Computed values

crystal & symmetry & system & method & remark & result \\
\hline
UO$_3$ (uranium trioxide) & P2$_1$2$_1$2$_1$ & (100) surface plane, 7.8 Å thick film & HSE06 & - & mean distance to the nearest neighbour 1.876 Å; distance between the film's outermost nuclei 7.728 Å; shortest distance between two atoms 1.745 Å \\
Sr$_7$CaSb$_2$As$_2$ & Imma & well-separated dopants & r2SCAN+SOC & - & density of states within about 0.4 eV of the Fermi level 0.453 states/eV per atom \\
nickel ruthenium silicide NiRu$_2$Si$_2$ & Pmma & - & MACE-MPA-0 (machine-learned potential) & - & bulk modulus 237 GPa \\
La$_5$YP$_2$S$_4$ & P1 & - & r2SCAN & - & energy of formation -2.27 eV/atom \\
HfTaAu & P4/nmm & (100) surface, 6.9 Å film & HSE06 & doubtful: it includes the strain energy of another functional's geometry & surface energy 2.32 J/m2 \\
Ir-Co-Pt compound IrCo$_2$Pt & P4/nmm & - & PBEsol & - & lattice constant a 3.709 Å; lattice constant c 7.314 Å; density 16.67 g/cm³; mean distance to the nearest neighbour 2.534 Å; shortest distance between two atoms 2.504 Å \\
C15 LuRh2 & Fd-3m & Ni substituting for Rh, 1 in 16 & r2SCAN+rVV10 & - & density of states within about 0.4 eV of the Fermi level 0.682 states/eV per atom \\
lithium indium lead oxide LiInPb$_2$O$_6$ & R3 & neutral In on the Pb site (site 2 of 2), supercell of 30 atoms & MGGAC & - & net spin moment of the cell 0.931 μB; largest spin moment on one atom 0.114 μB \\
MgGe2I6 & C2/m & - & rSCAN & doubtful: it includes the strain energy of another functional's geometry & energy of formation -0.76 eV/atom \\
Ta8Pt & I4/mmm & - & r2SCAN+SOC & - & density of states within about 0.4 eV of the Fermi level 0.817 states/eV per atom \\
Sn2ZrF8 & C2/m & Au substituting for Sn, 1 in 6 & rVV10 & - & lattice constant a 10.24 Å; lattice constant b 7.650 Å; lattice constant c 4.979 Å; mean distance from the doped site to its 5 nearest neighbours 2.348 Å; change in volume per atom -1.608 % \\
palladium platinum indium fluoride PdPtIn$_2$F$_{12}$ & C2/m & - & SevenNet-0 (machine-learned potential) & doubtful: it includes the strain energy of another functional's geometry & energy of formation -1.74 eV/atom \\